Computed values

HSE06 gives YCuTl5 in P4/mmm a theoretical energy band gap of 0.00 eV.

HSE06+D3(BJ) predicts that Bi4SOSe2Cl4 in Cm has a theoretical energy band gap of 2.05 eV.

CAM-B3LYP gives Cs2Na3LiAs2 in Pm a theoretical energy band gap of 3.23 eV.

HSE06 predicts that Y3PtNi2 in P4/mmm has a theoretical energy band gap of 0.00 eV.

r2SCAN predicts that CaYCuAg in F-43m has a theoretical energy band gap of 0.00 eV.

HSE06 gives Zn2HgTe3 in I212121 a theoretical energy band gap of 0.39 eV.

TM predicts that PtFe2 in Fm-3m has a theoretical energy band gap of 0.00 eV.

DD-RSH-CAM gives Rb4HFBr2 in P2/m a theoretical energy band gap of 6.86 eV.

HSE06 gives LaPbO2Br in I4mm (+2% equibiaxial strain in (001), other strain components zero) a theoretical energy band gap of 3.79 eV.

LDA predicts that Ti3LiAl2 in Cmmm (in the Ti3ZnAl2 lattice) has a theoretical energy band gap of 0.00 eV.

HSE12s gives Ba2SrSb2 in P-3m1 a theoretical energy band gap of 0.58 eV.

GW (G₀W₀@r²SCAN) predicts that AgZnAsS4 in I-4 has a theoretical energy band gap of 2.74 eV.